First-principles data

According to r²SCAN+rVV10, F2 adsorbed on hydroxylated bixbyite In2O3(111), with 3.4 bridging OH per nm² (coverage 0.56 per nm², intact) (remark: partly dissociated, with a bond stretched by over 18%; at best metastable, as a reacted form is lower in r2SCAN+rVV10) has a minimum F-In distance between adsorbate F and surface In of 2.39 Å, a shortest H-bond distance r(H···F), surface O-H donor of 1.90 Å and a largest Δr(F–F) upon adsorption of 0.319 Å.